InAlPSb in P3m1 | PBE (remark: without LO-TO splitting) | highest-frequency Γ mode without LO–TO splitting: 321 cm-1